First-principles data

According to r²SCAN, an O atom (bonded to 3 In and 1 Zn at 2.00 to 2.28 Å) in amorphous In-Ga-Zn-O (In:Ga:Zn = 10:1:1) (defect-free, quenched sample 7) (remark: such values missed their lab check; a learned potential made the glass) has a ¹⁷O quadrupolar coupling constant C_Q of 2.41 MHz and a quadrupole asymmetry parameter η of 0.61. According to LAK with a full core hole on r2SCAN geometries, an O atom (of a hydroxyl; neighbours Zn at 2.04 Å (which has 4 O), Zn at 2.05 Å (4 O), In at 2.21 Å (6 O); H at 1.005 Å; 1.01 Å from the defect) at interstitial H (charge +1; as a hydroxyl; nearest metals Zn at 2.3 Å, Zn at 2.4 Å, In at 2.7 Å, Zn at 2.9 Å and Zn at 3.2 Å) in amorphous In-Zn-O with In:Zn = 1:3 (1 eV broadening, energy scale calibrated to ZnO's measured peak) (remark: not checked against measurements; a learned potential made the glass; includes a lasting rearrangement of the glass) has a peak absorption cross section at the oxygen K edge (1st peak out of 3) of 1.20 Mb, an O K-edge XAS peak cross-section (peak 2 of 3) of 1.02 Mb and an O K-edge XAS peak height (absolute cross section, 3rd of 3 peaks) of 0.41 Mb. At the ωB97M-V/C-PCM//B3LYP-D4 level, the aqueous cleavage of the Ge-Si bond of Ge(OH)F2-SiH3 (a cluster model of SiGe) by water (3 further explicit waters, in pure water, associative path) (remark: this method missed its lab check; ωB97M-V's barriers for Ge and SiGe are far above those from measured etch rates) shows a maximum Gibbs energy rise from the reactants or any minimum to a later transition state at 25 °C of 198.0 kJ mol⁻¹ and a log10(k_Eyring/s⁻¹) per bond at 25 °C in pure water of -21.9. At the rev-vdW-DF2//r2SCAN+rVV10 level, the reaction O-H* + Si2Cl6 → O-Si(SiCl3)Cl2* + HCl (first ligand exchange; SiCl3 = trichlorosilyl) on 4H-SiC(0001), with one OH on each top Si atom (0.98 nm² cell) (remark: not checked against measurements; on the hexagonally stacked one of this polytype's two terraces) shows a pre-reaction adsorption energy (negative = energetically favorable) of -0.47 eV, a final-state energy with the by-product desorbed, referenced to the isolated reactants of -0.05 eV, a net energy change from isolated reactants to isolated products at the most favorable site examined of -0.20 eV, a ΔE_rxn from separated reactants to products still adsorbed on the surface of -0.27 eV and an energy required to desorb the gaseous product of 0.22 eV. At the r²SCAN level, Cd substituting for Nb in niobium disilicide in P6_222 (rich limits set by the pure elements or spontaneous vacancies, ignoring other compounds) (remark: not checked against measurements) shows a solution energy of Cd under Nb-rich conditions, relative to bulk Cd of 4.62 eV and a solution energy of Cd under Si-rich conditions, relative to bulk Cd of 3.02 eV. According to HSE06 ΔSCF on r2SCAN+rVV10 geometries, a C atom (bonded to H and 2 O) of intact adsorbed HCOOH on buckled-dimer Si0.5Ge0.5(100)p(2×2) surface without adsorbates (coverage 0.82 per nm²) (remark: one random arrangement of the alloy; less sure, as electrons probably drifted into a level that the hole pulls down) has a binding energy Eb of the carbon 1s level with respect to the vacuum level of the surface without adsorbates (calibrated to one measured line) of 293.61 eV. According to RPBE, a periodically ordered alloy containing 1 Be_Mo per 16 Mo lattice sites in molybdenum in Im-3m (neutral Mo15Be cell of symmetry Pm-3m) has a lattice constant a_avg expressed for the parent unit cell of 3.154 Å. At the LAK on r2SCAN geometries level, In2O3 (Ia-3) doped with selenium to 9.5×10²⁰ cm⁻³ (3.12% of the indium sites) (periodic array of neutral dopants, site beside 6 O, at the undoped r2SCAN lattice, site symmetry 1, no spin-orbit coupling) (remark: not checked against measurements; another form is close in energy, and other methods may prefer it) shows an εF − εc for rigid undoped-host bands at matched electron concentration of 1.172 eV and a g(EF) of the undoped host in the rigid-band model at equal electron concentration of 1.6e+21 per eV per cm³. According to HSE, Ge substituting for Sb in BiSbTe3 in P2/m (an ordered alloy) (remark: this method missed its lab check) has a highest stable defect charge state of 0.00 e and a lower end of the stable charge-state range of -1 e. At the binary-encounter-Bethe (BEB) theory on G0W0 levels//ωB97X-D3(BJ) level, gaseous AsH(NMe2) (name: (dimethylamido)hydridoarsenic) (remark: not checked against measurements) shows a Maxwellian electron-impact ionization rate coefficient at Te = 2 eV of 8.1e-16 m³/s, a Maxwellian electron-impact ionization rate coefficient at Te = 3 eV of 4.6e-15 m³/s, a Maxwellian electron-impact ionization rate coefficient at Te = 5 eV of 2.3e-14 m³/s and a Maxwellian electron-impact ionization rate coefficient at Te = 10 eV of 1e-13 m³/s. According to HSE, H interstitial in amorphous In-Hf-Zn-O (In:Hf:Zn = 3:1:2) (145-atom sample no. 1) (remark: a learned potential made the glass; not checked against measurements; the RPA puts such levels lower in energy) has a (+1/-1) CTL below the CBM (minimum-energy site for each charge, hydridic H only at -1) of -0.46 eV and a (+1/-1) charge transition level below the conduction band minimum, between the most stable site of each charge state of -0.07 eV. According to GGA-PBEsol, a periodically ordered alloy containing 1 Cd_In per 8 In lattice sites in indium phosphide in F-43m (neutral In7CdP8 cell of symmetry F-43m) has a lattice constant a_avg expressed for the parent unit cell of 5.868 Å. At the r2SCAN+rVV10 level, the etch step (*O)3Si(OH) + H2O(g) → (*O)2Si(OH)2 + *OH (H2O breaking the Si-O back bond, with a neighbouring group of the surface as the proton's relay) on a-SiO2 (1.4 free OH nm⁻²) (at the Si that starts bonded to O at 1.62, O at 1.63, O at 1.65 and O at 1.66 Å, whose 1.63 Å bond breaks, 1.45 nm² cell) (remark: one patch of a glass that a learned potential made; one site of one small amorphous model; other bonds change too; the surface is metastable, as it has a lower form; charges from the smooth valence density) shows a net Bader charge on the atoms originating from the gas, with the products adsorbed of -0.15 e. According to r2SCAN+rVV10 with HSE06 band edges + a hydrogenic model with r2SCAN's band mass, Sc substituting for Pb in rock-salt lead sulfide (in the growth that favours it most, with chemical potentials relative to the elements of -3.59 eV for Sc and 0 eV for Pb) (remark: not checked against measurements) has a defect formation energy at the valence band maximum (q = 0) of 0.48 eV. According to ωB97M-V/SMD//B3LYP-D4, NH3-assisted hydrolysis of the Si–N bond in the silicon nitride cluster model Si(NHSiH3)2(NH2)-NH2 in aqueous solution (3 further explicit waters, etchant at 1 mol/L, associative path) (remark: this method missed its lab check; ωB97M-V's Si-N barriers are far below those from measured etch rates) has a gas-phase electronic component of the free-energy barrier at 25 °C of -11.2 kJ mol⁻¹, an implicit solvation term in ΔG‡ (25 °C) of 5.9 kJ mol⁻¹, a contribution of the zero-point energy change to the free energy of activation at 25 °C of 12.5 kJ mol⁻¹, a thermal enthalpy contribution to the Gibbs free energy of activation at 25 °C of -8.5 kJ mol⁻¹ and a ΔG‡ − ΔH‡ at 25 °C (entropic term, −TΔS‡) of 73.6 kJ mol⁻¹. At the RPBE//rev-vdW-DF2 level, Hf(NH3)I(ads) → HfI(ads) + NH3(ads) on mixed-terminated (Hf/N) HfN(100) (remark: this method puts whole depositions too far uphill) shows a reaction energy with each species adsorbed separately of 0.27 eV. According to harmonic transition-state theory on rev-vdW-DF2, the reaction HCOOH* → CHOH* + O* on Ru(0001) precovered with 1.9 chd per nm² (1.59 nm² cell, chd: 1,3-cyclohexadiene) (remark: this method missed its lab check on clean surfaces' barriers; any barrier to entering the layer is left out) has a log10 γ (reaction probability per gas-phase collision with the surface, no blocking by the layer, 300 °C) of -3.5. At the rev-vdW-DF2 level, an ordered monolayer of the alkyne C10H18 (R-C≡CH → RCC* + ½ H2, R = octyl) on pristine Ir(111) (4.49 molecules per nm², 2 per cell) (remark: not checked against measurements) shows a Φ_bare of 5.79 eV. At the rev-vdW-DF2 level, the band of the symmetric Sn-C stretch of CH3 bonded to Sn (one mode per cell) at the reacting site before the step O-SnMe3* + H2O → O-SnMe2(OH)* + CH4 (earlier: SnMe4 binds at O-H and loses Me as CH4) on amorphous InGaZnO4 with 6.9 OH per nm² (1.2 nm² cell) (remark: not checked against measurements; one small patch, and a learned potential made the glass) shows an infrared intensity per cell for polarization perpendicular to the surface of 2.4 km/mol. According to r2SCAN ΔSCF on r2SCAN+rVV10 geometries, an As atom (bonded to 3 H, and to Ga of the surface) of intact adsorbed AsH3 on GaAs(110) (clean surface) (coverage 0.74 per nm²) (remark: its lab check passed, but had no case like this) has an As 3d5/2 BE shift from the substrate signal of 2.46 eV, an initial-state contribution to the As 3d5/2 core-level shift relative to the substrate peak of 1.21 eV and a final-state relaxation term in BE(As 3d5/2) − BE(substrate As 3d5/2) of 1.25 eV. At the r2SCAN+rVV10 level, the etch step (*Ge)2(*GeH)GeBr + Br2(g) → (*Ge)2GeBr2 + *GeHBr (Br2 breaking the Ge-Ge dimer bond) on (2×1)-reconstructed Ge(100) surface with each dimer atom capped by a single H (1.28 nm² cell) (remark: not checked against measurements) shows an energy of adsorption before reaction (negative = favourable) of -0.43 eV and a reaction energy from separated reactants to product of -2.25 eV. At the RPBE//rev-vdW-DF2 level, SiH2Cl2* dissociation to SiHCl2* and H* on C6H6-precovered (1.7 nm⁻²), Si-terminated C54-TiSi2(111) (1.82 nm² cell) (remark: not checked against measurements; it may split as it lands) shows a reaction energy with each species adsorbed separately of -0.56 eV. At the optB88-vdW//rev-vdW-DF2 level, CH2CH* → C2H2* + H* on Si-terminated HfSi(210) (b < c < a) (remark: not checked against measurements) shows a reaction energy with each species adsorbed separately of 0.31 eV. At the DD-r2SCAN level, Mo on Ge's site in rutile GeO2 in P42/mnm (net spin 1 μB at charge +1 and 2 μB at charge 0) (remark: such barriers missed their lab check, and real ones can be far lower) shows a classical barrier to electron trapping by the defect in charge state +1, from configuration-coordinate curves of 0.44 eV, an electron capture barrier from Marcus theory (initial charge state +1) of 0.44 eV, a classical barrier to hole trapping by the defect in charge state 0, from configuration-coordinate curves of 1.11 eV and a Marcus activation energy for hole capture by the defect in charge state 0 of 1.05 eV. At the PBEsol + non-self-consistent spin-orbit coupling on rescaled r2SCAN geometries level, an unsupported nanowire of diameter 0.48 nm with its axis along [110], made of osmium monosilicide in Pm-3m (6 atoms per repeat, as Os3Si3, 300 K, current along the wire) (remark: not checked against measurements; partly reconstructed from the ideal cut; very sensitive to the Fermi level) shows a ballistic Landauer conductance at μ − EF = -0.2 eV of 1.26 G₀, a ballistic Landauer conductance at μ − EF = -0.1 eV of 1.02 G₀, a ballistic Landauer conductance at μ − EF = +0.1 eV of 2.12 G₀ and a ballistic Landauer conductance at μ − EF = +0.2 eV of 2.86 G₀. According to ωB97M-V/SMD//B3LYP-D4, the second transition state of Si-Si bond rupture in Si(SiH3)2(OH)-SiH3, modelling silicon, by OH⁻(aq) (2 further explicit waters, etchant at 1 mol/L, associative path; at this point: Si-Si breaks) has a Wiberg bond order (WBO) of the silicon–silicon bond to the leaving group of 0.45, an IAO partial charge of the central Si of 0.95 e and an IAO partial charge of the leaving silicon atom of -0.07 e. According to r2SCAN+rVV10, the reaction Si-O + HCl → Si-Cl + H-O of one molecule with one Si-O bond in amorphous phase of Si4O5N2 (at one 1.62 Å bond picked as typical, with the attacked Si bonded to 3 O and 1 N, and the leaving O to 2 Si at an angle of 124° to the bond) (remark: a learned potential made the glass; the attacked bond doesn't fully break) has a computed zone-centre energy gap of the cell at the reaction's saddle point of 4.86 eV and a computed zone-centre energy gap of the cell at the product geometry of 4.85 eV. At the r2SCAN molecular dynamics level, the recoil ejection of F from the surface of initially bare monoclinic HfO2(-111), then modified (added HF: 0.8 per nm²) (kick along the outward normal to the F atom, which has 2 F-Hf bonds to the surface and lies 0.81 Å below the highest atom, 1.31 nm² cell at 0 K, one trajectory after a recoil of 8.47 eV) (remark: the fragment may still share charge with the slab where its flight was stopped) shows an upward displacement of the F atom at 54.76 fs of 3.56 Å. According to r²SCAN, a Ga atom (with a share of the trapped electrons; neighbours O at 1.85, 1.86 and 1.90 Å; nearest metal Ga at 2.39 Å; 3.2 Å from the defect) at interstitial H (charge -1; as a hydroxyl; nearest metals Ga at 2.5 Å, Ga at 2.5 Å, Ga at 2.5 Å, Zn at 2.6 Å and Ga at 3.2 Å) in amorphous Ga-Zn-O with Ga:Zn = 5:1 (remark: not checked against measurements; a learned potential made the glass; metals trap two of the electrons; without the cell's charged background, about 0.2 eV higher per unit of positive charge; with the core hole its sign may differ) has an initial-state Ga 1s core-level shift (CLS) from the mean Ga binding energy in the defect-free film of -0.41 eV and a Ga 1s BE shift (initial state only, same atom, defective minus pristine) of -0.12 eV. According to DD-RSH-CAM, Be on Ce's site in ceria (CeO2) in Fm-3m has a d_min(Be–O), q = -2 of 1.55 Å and an off-centre displacement of the Be atom at charge -2 of 1.30 Å. According to ωB97X-D3(BJ), the gas-phase TS for protolytic formation of B(OH)3 from B(CH3)(OH)2 and H2O with release of CH4 (singlet path) has a r_H–C (forming bond) of 1.41 Å and a Mayer's bond order for the nascent hydrogen-carbon bond of 0.39. According to r2SCAN ΔSCF on r2SCAN+rVV10 geometries, a C atom (bonded to 3 H and C; one of 12 alike) of intact adsorbed Hf(OtBu)4 on amorphous Al2O3 with 7.2 OH groups/nm² (coverage 0.45 per nm²) (remark: not checked against measurements; one small patch, and a learned potential made the glass; the surface is metastable, as it has a lower form; partly dissociated, with a bond stretched by over 18%; a bond of the surface opens) has a core-level C 1s binding-energy shift (relative to C bonded to 3 H and C in gaseous Hf(OtBu)4) of -0.52 eV, an initial-state part of the C 1s shift (relative to C bonded to 3 H and C in gaseous Hf(OtBu)4) of 0.28 eV and a final-state (screening) part of the C 1s shift (relative to C bonded to 3 H and C in gaseous Hf(OtBu)4) of -0.80 eV.